SbGaP2 [P3m1] was studied in WC, where its N(E) within ~0.2 eV of E$_F$ equals 0.351 states/eV per atom.

Within PBEsol, the Co-Pt-Ni compound CoPt$_3$Ni$_2$ [#12] (+0.75% biaxial strain in the (001) plane) is found to have a N(E) within ~0.2 eV of E$_F$ of 1.255 states/eV per atom, a spin polarisation near the Fermi level of -64.07 %, a largest on-site spin moment of 1.932 Bohr magnetons, an energy relative to the unstrained structure of 1.763 meV atom⁻¹ and an avg. in-plane stress (+ = tension) of 2.850 GPa.

Within PBE+D3(BJ), SbVSe2Te2 [P2/m] is found to have a volume per atom of 25 Å3/atom.

Within PBEsol, the Pt-Pd compound Pt$_3$Pd [#65] (+1% uniaxial strain along [100], other dimensions held) is found to have a N(E) within ~0.2 eV of E$_F$ of 1.842 states/eV per atom, an energy relative to the unstrained structure of 1.434 meV atom⁻¹ and an applied uniaxial stress (σ > 0 for tension) of 3.361 GPa.

HgZnSn2O6 [R3] was studied in SevenNet-0 (machine-learned potential), where its volume per atom equals 13 Å3/atom.

A sheet of CuBr was studied in PBE, where its IP equals 5.2 eV.

monoclinic Mo₄SSeTe₆ [Pm] (-1.5% uniaxial strain parallel to [010]) was studied in r²SCAN, where its effective mass of electrons equals 0.54 m_e.

Within PBEsol, zinc blende ZnO (+1.8% shear strain between [001] and [110]) is found to have an effective mass of electrons of 0.11 m_e. Experiment gives unstrained ZnO (hexagonal (C6v), P63mc) an electron mass of 0.28 m_e (single crystal).